Computed values

Task: estimate the SOGGA result for Mg3Ni4P4 in #12.
Answer: density of states within about 0.4 eV of the Fermi level 0.423 states/eV per atom

Q: What does HSEsol give for a neutral Al interstitial in Zr2AgAl in P4/mmm (32-atom cell)?
A: The density of states within about 0.4 eV of the Fermi level is 0.583 states/eV per atom.

Q: What does OFR2 give for a Sc_Ca center in CaPt3Al2 in #191 (25% Sc doping) (remark: doubtful)?
A: The density of states within about 0.4 eV of the Fermi level is 0.331 states/eV per atom.

Q: What does DFT (r2SCAN) give for Ta5NbW in #8?
A: The density of states within about 0.4 eV of the Fermi level is 1.103 states/eV per atom and the energy of mixing from Ta6W and Nb6W in the C2/m structure is -5.909 meV/atom.

Task: estimate the DFT (r2SCAN) result for Ag substituting for Cu (next to 3 Co and 9 Cu) in CoNi4Cu3 in P3m1 (16.7% Ag).
Answer: density of states within about 0.4 eV of the Fermi level 0.891 states/eV per atom, spin polarisation near the Fermi level -65.16 % and largest spin moment on one atom 1.970 μB

Task: estimate the DFT (r2SCAN) result for a Ni_Pt center in Sc3Ru2Pt in #164 (1/6 substitution).
Answer: density of states within about 0.4 eV of the Fermi level 0.400 states/eV per atom

Task: estimate the DFT (r2SCAN) result for an Au_Pd⁰ center in SrPd3Au2 in #191 (36-atom supercell).
Answer: density of states within about 0.4 eV of the Fermi level 0.483 states/eV per atom

Task: estimate the r²SCAN+SOC result for a Mo_V⁰ center in V3Mo4 in #148 (28-atom supercell).
Answer: density of states within about 0.4 eV of the Fermi level 0.650 states/eV per atom

Task: estimate the hybrid DFT (HSE06) result for Nb4Ir5 in #139 (remark: doubtful: the cell's symmetry or starting geometry may have kept it from a lower structure).
Answer: density of states within about 0.4 eV of the Fermi level 0.536 states/eV per atom

Task: estimate the DFT (LDA) result for a Mg_Bi center (5-fold site) in UBi2 in #129 (25% Mg doping) (remark: not the ground state).
Answer: density of states within about 0.4 eV of the Fermi level 2.676 states/eV per atom, spin polarisation near the Fermi level 78.53 %, net spin moment of the cell 5.758 μB and largest spin moment on one atom 2.459 μB

Q: What does optB88-vdW give for YPt2Zn in #123?
A: The density of states within about 0.4 eV of the Fermi level is 0.257 states/eV per atom.

Task: estimate the hybrid DFT (HSE06) result for PrNi2In in #51.
Answer: density of states within about 0.4 eV of the Fermi level 0.414 states/eV per atom, spin polarisation near the Fermi level 8.99 % and largest spin moment on one atom 1.985 μB

Task: estimate the HSEsol result for a Cd_Ti center in Ti2Ag in #139 (5.56% Cd doping).
Answer: density of states within about 0.4 eV of the Fermi level 0.420 states/eV per atom

Task: estimate the WC result for Pd9Ag2Sn in #123.
Answer: density of states within about 0.4 eV of the Fermi level 0.874 states/eV per atom

Task: estimate the DFT (LDA) result for LaIrSbO in #129.
Answer: density of states within about 0.4 eV of the Fermi level 0.380 states/eV per atom

Q: What does DFT (r2SCAN) give for ZrAsS in #12?
A: The density of states within about 0.4 eV of the Fermi level is 0.173 states/eV per atom.

Task: estimate the DFT (r2SCAN) result for a Li_Zn center in LaZnSi in #194 (1/12 substitution).
Answer: density of states within about 0.4 eV of the Fermi level 0.561 states/eV per atom

Task: estimate the DFT-PBEsol result for an As_Ge center in CrCoGe in #194 (1/12 substitution).
Answer: density of states within about 0.4 eV of the Fermi level 1.034 states/eV per atom, spin polarisation near the Fermi level 24.65 %, net spin moment of the cell 26.67 μB and largest spin moment on one atom 1.706 μB

Q: What does hybrid DFT (HSE06) give for MnPt4CoNi3 in #44?
A: The density of states within about 0.4 eV of the Fermi level is 0.404 states/eV per atom, the spin polarisation near the Fermi level is -15.42 % and the largest spin moment on one atom is 4.184 μB.

Task: estimate the DFT-PBEsol result for a Ca_Al⁰ center in CaPt2AlGe in #129 (30-atom supercell).
Answer: density of states within about 0.4 eV of the Fermi level 0.515 states/eV per atom

Q: What does r²SCAN+rVV10 give for an Al_Si center (site 3 of 6) in GeSi3C in #160 (1/18 substitution)?
A: The density of states within about 0.4 eV of the Fermi level is 0.114 states/eV per atom.

Q: What does hybrid DFT (HSE06) give for PdPt5Cu4 in #10 (remark: doubtful: the k-mesh, or the interpolation on it, may be too coarse)?
A: The density of states within about 0.4 eV of the Fermi level is 0.557 states/eV per atom.

Task: estimate the r²SCAN+D3(BJ) result for a Se_Sb⁰ center (next to 1 S) in Sb6S2Se2Te5 in #2 (30-atom supercell).
Answer: density of states within about 0.4 eV of the Fermi level 0.150 states/eV per atom

Q: What does hybrid DFT (HSE06) give for V substituting for In in TiAl3-type Pd3In in I4/mmm (1 in 8)?
A: The density of states within about 0.4 eV of the Fermi level is 0.333 states/eV per atom, the spin polarisation near the Fermi level is 6.27 % and the largest spin moment on one atom is 2.344 μB.